Calculated properties

formula & symmetry & case & method & remark & result \\
\hline
fully NH-covered TiN(111), with NH on the N sites that continue the bulk lattice & - & Si atom (in C4H13N2Si; bonded to H and 2 N, and to N of the surface) of the adsorbed product of the step N-H* + SiH(NMe2)3 → N-SiH(NMe2)2* + HNMe2, surface coverage 1.08 nm⁻² & PBEsol ΔSCF on r²SCAN+rVV10 geometries & not checked against measurements; an idealized termination; the product may have lower forms; the hole is probably overscreened in this small cell & core-level Si 2p3/2 binding-energy shift (relative to Si bonded to H and 3 N in gaseous SiH(NMe2)3, after adding the adsorbate-free surface's work function) -2.17 eV \\
silicon (001) (clean, 2x1 reconstruction) & - & band of the O-H stretch of OH bonded to Si (one mode per cell) at the reacting site after the step H2O(g) → OH* + H* (at the two atoms of one dimer (bare Si and bare Ge)), lateral cell size 2.4 nm² & r²SCAN+rVV10 & not checked against measurements; the product may have lower forms & infrared intensity (per cell, field normal to the surface) 15 km/mol \\
elementary step Ir(CH2CHCH2)3* → Ir(CH2CHCH2)2(CH2CCH2)* + H* on CH2CHCH2-covered Ir(211) with 2.2 preadsorbed CH2CHCH2 per nm² & - & simulation cell of 1.82 nm² in the surface plane & optB88-vdW//rev-vdW-DF2 & the same calculation in rev-vdW-DF2 missed its lab check on clean surfaces' barriers & activation barrier from the adsorbed reactant 0.73 eV; energy of the transition state relative to the gas-phase reactant -1.76 eV; energy of the transition state less that on the clean surface, both relative to the gas 2.21 eV \\
Si2N2O & Cmc21 & Cu migration by the interstitial mechanism, path: the lowest for long-range travel along one line, charge 0 & HSE06 & the supercell may bias an open shell's anisotropy; not checked against measurements & lowest principal value of the saddle's elastic dipole less the ground state's orientation average (positive if it expands the crystal) -2.0 eV; middle principal value of the saddle's elastic dipole less the ground state's orientation average (positive if it expands the crystal) 1.4 eV; highest principal value of the saddle's elastic dipole less the ground state's orientation average (positive if it expands the crystal) 3.1 eV \\
baddeleyite (ZrO2) & - & Se(O) center, charge +3, spin 1/2, on the O site with 3 Zr at a mean 2.09 Å, about C1 symmetry, nucleus: O with 4 Zr at 2.11 to 2.33 Å, 3.07 Å from the atom with the most spin & PBEsol on HSE06 geometries & this charge is never the stable one & isotropic ¹⁷O hyperfine coupling a -3.45 MHz; axial ¹⁷O hyperfine coupling b (A∥ = a + 2b) -2.47 MHz; quadrupole coupling eQVzz/h of ¹⁷O -0.91 MHz; net spin on the atom (in its Voronoi cell) 0.019 electrons \\
single interstitial Ti atom in a-LaAlO3 & - & +3 charge state, Fermi level at the middle of the gap, averaged over supercells using the most stable site in each & r²SCAN & not checked against measurements; a learned potential made the glass & solution energy (against bulk Ti) -3.01 eV; solution energy (against a free Ti atom) -7.66 eV \\
single W adatom on Rh(111) with both in-plane lattice constants reduced by 1.5% & - & - & PBEsol & - & distance to the nearest Rh atom (at its lowest site) 2.28 Å; height above the clean surface's outermost atom (at its lowest site) 1.72 Å; Bader charge (at its lowest site) 0.74 e; magnitude of its Hirshfeld spin moment (at its lowest site) 0.00 μB; energy in the hcp hollow less that in the fcc hollow -0.157 eV \\
amorphous In-Ga-Zn oxide (In:Ga:Zn = 4:1:1) & - & In atom (bonded to 6 O; 3.75 Å from the defect) at an O vacancy (charge 0; the missing O was bonded to 3 In and 2 Zn; nearest metals In at 1.5 Å, In at 2.3 Å, In at 2.4 Å, Zn at 2.4 Å and Zn at 2.5 Å) & HSE06 on r²SCAN geometries & such values missed their lab check, which had only other elements; a learned potential made the glass & quadrupole coupling C_Q of ¹¹⁵In 144 MHz \\
vacancy on an O site near the interface of SiO2 with polar-face 4H-SiC (structure model 3) & - & 1.9 Å into the amorphous SiO2 from interface 1, the Si face, (0001), of 4H-SiC against SiO2, total charge 0, reaction: Si-Si + H2 → Si-H + H-Si & HSE06 & one path at one site in one model; the reactants have a lower arrangement; not checked against measurements & forward barrier 1.79 eV; reaction energy (final less initial state) -0.85 eV \\
SiHI3* → SiHI2* + I* on the Ni-terminated δ-Ni2Si(100) surface (b < a < c setting) with 15.3 Si/nm² preadsorbed & - & simulation cell of 1.05 nm² in the surface plane & optB88-vdW//rev-vdW-DF2 & the same calculation in rev-vdW-DF2 missed its lab check on clean surfaces' barriers & activation barrier from the adsorbed reactant 0.46 eV; reverse activation barrier from the separately adsorbed products 1.56 eV; energy of the transition state relative to the gas-phase reactant -0.45 eV \\
ZnSe & - & P(Se) center, ground-state structure at each charge state q & HSE06 & a charge isn't stable at this strain; not checked against measurements & transition level above the valence band top at a hydrostatic volume change of +1.5% (0/-1) 0.366 eV; transition level above the valence band top at +2% biaxial strain in the (001) plane in the most favourable orientation (0/-1) 0.322 eV; transition level above the valence band top at +1% strain under uniaxial stress along [110] in the most favourable orientation (0/-1) 0.347 eV \\
Si3H8* → SiH3SiH2* + SiH3* on I-precovered, Si-terminated Mo3Si(110) (5.9 I/nm²) & - & simulation cell of 1.35 nm² in the surface plane & r²SCAN+rVV10//rev-vdW-DF2 & not checked against measurements; it may split as it lands; an adsorbed state may be short-lived & reaction energy (each species adsorbed separately) 0.45 eV \\
hexagonal La2O3 & - & Hf(La)–Hf(La) complex, ground-state structure at each charge state q & r²SCAN & depends on the cell's size; not checked against measurements & relaxation volume (charge +2, Fermi level at the valence band top) -5.5 Å³; relaxation volume (charge +2, Fermi level at the conduction band bottom) -4.9 Å³; slope of the formation energy with tensile biaxial strain in the (001) plane (charge +2, Fermi level at the valence band top) 334 meV/%; slope of the formation energy with tensile strain under uniaxial stress along [100] (charge +2, Fermi level at the valence band top, minimum over orientations) 53 meV/%; slope of the formation energy with tensile strain under uniaxial stress along [100] (charge +2, Fermi level at the valence band top, maximum over orientations) 70 meV/% \\
In-Ga-O in the amorphous phase (In:Ga at. ratio 1:1) & - & H atom (neighbours Ga at 1.57 Å (which has 3 O); nearest O at 2.66 and 2.69 Å) at an O vacancy holding one H (charge +1; as H on metal; the missing O was bonded to 1 In and 2 Ga; nearest metals Ga at 1.9 Å, In at 2.3 Å, Ga at 2.8 Å, In at 3.5 Å and In at 3.6 Å) & LAK on r²SCAN geometries & such values missed their lab check, which had only other elements; a learned potential made the glass & quadrupole coupling C_Q of ²H 0.082 MHz; field-gradient asymmetry η 0.04 \\
Ga-Zn-O in the amorphous phase (Ga:Zn at. ratio 1:5) & - & O atom (bonded to 4 Zn; 2.95 Å from the defect) at interstitial H (charge +1; as a hydroxyl; nearest metals Zn at 2.3 Å, Zn at 2.5 Å, Zn at 2.5 Å, Zn at 2.6 Å and Zn at 2.7 Å) & r²SCAN & such values missed their lab check; a learned potential made the glass & quadrupole coupling C_Q of ¹⁷O -2.67 MHz; field-gradient asymmetry η 0.48 \\
borosilicate glass with four B to 15 Si (modelled as Si30B8O72) & - & reaction B-O + HCl → B-Cl + H-O of one molecule with one B-O bond, at one 1.37 Å bond picked as typical, with the attacked B bonded to 3 O, and the leaving O to 1 B and 1 Si at an angle of 131° to the bond & PBE0-D3(BJ) on r²SCAN+rVV10 geometries & not checked against measurements; the glass is a bond-switching model & energy of the molecule beside the bond before it reacts (relative to the free gas and the empty glass) -0.13 eV \\
non-crystalline In–Ga–Zn oxide with [In]:[Ga]:[Zn] = 10:1:1 & - & 60 In atoms, non-defective cell, melt-quench realization 6 & r²SCAN & not checked against measurements; a learned potential made the glass & standard deviation over atoms of the initial-state In 1s shift 0.32 eV; lowest initial-state In 1s binding-energy shift (relative to their mean) -0.87 eV; highest initial-state In 1s binding-energy shift (relative to their mean) 0.76 eV \\
AlN & - & V(N)–Ca(Al) complex, charge state 0 & r²SCAN & such values missed their lab check, which had only other elements & initial-state Al 2p binding-energy shift from the perfect crystal (mean over 2 atoms 2.4 Å from the defect's centre, the lower in value of 2 sorts there) 0.55 eV; initial-state Al 2p binding-energy shift from the perfect crystal (one atom 2.4 Å from the defect's centre, the higher in value of 2 sorts there) 0.60 eV; initial-state Al 2p binding-energy shift from the perfect crystal (mean over 2 atoms 3.3 Å from the defect's centre) -0.18 eV \\
amorphous Ta2O5 with 4.7 OH per nm² & - & reaction O-Zr(NMe2)3* + H2O → O-Zr(NMe2)2(OH)* + HNMe2 (co-reactant's ligand exchange; following O-H* + Zr(NMe2)4 → O-Zr(NMe2)3* + HNMe2; the grafted Zr is bonded to two O and one OH of the surface), 1.27 nm² cell & ωB97M-V//r²SCAN+rVV10 & r2SCAN+rVV10 missed its lab check on barriers; a higher saddle may lie on the way; one patch of a glass that a learned potential made; other bonds change too; the reference surface relaxed to a lower form; the starting fragment isn't quite the equation's & reverse barrier (from the adsorbed products) 2.02 eV; overall barrier (largest rise from any state to a later one, desorption included) 0.90 eV \\
dissociation of SiCl4* into SiCl3* and Cl* on the Si-terminated (112) surface of tetragonal WSi2 precovered with 8.0 Cl atoms/nm² & - & simulation cell of 1.24 nm² in the surface plane & RPBE//rev-vdW-DF2 & the layer has a lower arrangement that the search missed; the barrier may be too high, as the path starts above the reactants' lowest state; the surface itself rearranges; the layer rearranges into a higher form than its reference, and a lower one may exist; may include a further rebuilding of the surface & energy of the transition state relative to the gas-phase reactant 4.71 eV \\
tungstenite (WS2) & P6_3/mmc, hexagonal & H(i) center, spin-polarized, total moment 1 μB at charge state 0 and 0 μB at charge state -1 & HSE06 & such values missed their lab check & relaxation energy (charge 0, from the geometry of charge -1) 0.11 eV; Huang Rhys factor (charge 0, from the geometry of charge -1) 5.4; effective phonon energy (charge 0, along the 0/-1 configuration coordinate) 21 meV; relaxation energy (charge -1, from the geometry of charge 0) 0.13 eV; Huang Rhys factor (charge -1, from the geometry of charge 0) 5.7; effective phonon energy (charge -1, along the 0/-1 configuration coordinate) 23 meV \\
H-terminated Si0.5Ge0.5(100)-(2×1) (one H per dimer atom) & - & Cl atom (in Cl3Zr; bonded to Zr; one of 3 alike) of the adsorbed product of the step Si-H* + ZrCl4 → Si-ZrCl3* + HCl, surface coverage 0.82 nm⁻² & r²SCAN ΔSCF on r²SCAN+rVV10 geometries & its lab check passed, but had no case like this; one random arrangement of the alloy; the product may have lower forms & core-level Cl 2p3/2 binding energy (from the vacuum level of the adsorbate-free surface, calibrated to one measured line) 203.97 eV \\
CH3C(C)O on the Si-terminated RhSi(011) surface (MnP type, axes b < a < c) with a precoverage of 15.2 Si per nm² & - & simulation cell of 1.58 nm² in the surface plane & rev-vdW-DF2 & the surface itself rearranges & net Bader charge on the adsorbate -2.14 e; work function change on adsorption -0.18 eV; highest harmonic wavenumber of the adsorbate 3031 cm-1 \\
InP & F-43m, cubic & ordered C-for-In substitution (1 per 8 In sites), neutral In7CP8 supercell, space group R3m, uniaxial tension along [111], all other stress components relaxed & PBEsol & may be of another magnetic state; the cell distorts with no load, and only one orientation of that was followed & true tensile stress (at 1% tensile strain) 0.78 GPa; true tensile stress (at 2.5% tensile strain) 1.87 GPa; true tensile stress (at 5% tensile strain) 3.63 GPa; true tensile stress (at 7.5% tensile strain) 5.28 GPa; true tensile stress (at 10% tensile strain) 6.73 GPa; true tensile stress (at 12.5% tensile strain) 7.89 GPa \\
amorphous In-Zn oxide (In:Zn = 1:1) & - & Zn atom (with a share of the trapped electrons; neighbours O at 1.94 and 1.99 Å; H at 1.88 Å; nearest metal Zn at 2.76 Å; 1.88 Å from the defect) at an O vacancy holding one H (charge -1; as H on metal; the missing O was bonded to 1 In and 2 Zn; nearest metals Zn at 1.8 Å, In at 2.4 Å, Zn at 2.4 Å, In at 3.4 Å and Zn at 3.7 Å) & r²SCAN ΔSCF & not checked against measurements; a learned potential made the glass; it may ionize in a larger cell; metals trap two of the electrons, and in HSE06 such forms are almost never as stable as charge +1; without the cell's charged background, about 0.2 eV higher per unit of positive charge & core-level Zn 2p binding-energy shift (relative to its element's mean in the defect-free film) -0.29 eV \\
gas-phase abstraction Mo((CH3)3CN)2(N(CH3)2)2 + H → Mo((CH3)3CN)2(CH3NCH2)(N(CH3)2) + H2 & - & - & r²SCAN-D4//ωB97X-D3(BJ) & the same calculation in ωB97M-V missed its lab check on transition metals' reaction enthalpies & reaction enthalpy at 298 K -80.4 kJ/mol \\
OH adsorbed on GaN(0001), with three Cl for every four top Ga atoms & - & coverage 0.95 per nm², reacted: its O on 2 Ga, Cl came loose from the slab, and in the surface 3 Ga-Cl bonds opened & rev-vdW-DF2//r²SCAN+rVV10 & not checked against measurements; the slab has an unscreened polarization field; other products may be lower & reactive adsorption energy from the gas (negative if exothermic) -2.00 eV \\
Ga-Zn-O in the amorphous phase (Ga:Zn at. ratio 2:1) & - & O atom (neighbours Ga at 1.81 Å (which has 4 O), Zn at 1.93 Å (4 O), Zn at 1.95 Å (4 O)), no defects, quench #7, broadening = 1 eV, energy calibrated to expt. ZnO peak & r²SCAN with a full core hole & not checked against measurements; a learned potential made the glass & peak cross-section of the O K-edge absorption (1st of 2 peaks) 1.01 Mb; peak cross-section of the O K-edge absorption (2nd of 2 peaks) 0.40 Mb \\
In on Al's site near the interface of amorphous Al2O3 on amorphous InGa3Zn2O8 & - & 0.0 Å into the amorphous InGa3Zn2O8 from interface 2, at a site bonded to 4 O & TASK & one site in one model; involves a charge at which the stack's own anions bond to each other; not converged with the cell's size; the same calculation in HSE06 missed its lab check & effective correlation energy U (charge +1) 0.40 eV \\
formation of AlCl2(OH)(H2O) and Al(OH)3(H2O) from H2O and Al(OH)2(OAlCl2(H2O))(H2O) in aqueous solution & - & 1 M in pure H2O, no dissociation, no explicit solvent waters & LC-ωPBE-D3(BJ)/SMD//B3LYP-D4 & checked against only a few measurements & Gibbs energy of reaction at 25 °C 42.1 kJ/mol \\
Ru2Al3 & I4/mmm, tetragonal & magnesium diffusion via vacancies, substitutional on the Ru site, paired with V_Ru & r²SCAN & not checked against measurements; an upper bound; activation energies built on it missed their lab check & migration barrier (within the (001) plane) 3.24 eV; upper bound on the migration barrier (in all three dimensions) 6.56 eV; top of the highest hop in which the guest moves (above the lowest guest-vacancy pair) 2.25 eV \\
Ru & Fm-3m, cubic & relaxed [111] tensile loading at a fixed hydrostatic pressure of 8 GPa, with the pressurized crystal as the stress and strain reference & r²SCAN & past the first instability in r2SCAN & transverse strain (along [1-10], at 5% tensile strain) -0.8 %; transverse strain (along [1-10], at 7.5% tensile strain) -1.2 %; transverse strain (along [1-10], at 10% tensile strain) -1.5 %; transverse strain (along [1-10], at 12.5% tensile strain) -1.8 %; transverse strain (along [1-10], at 15% tensile strain) -2.1 %; transverse strain (along [1-10], at 17.5% tensile strain) -2.5 % \\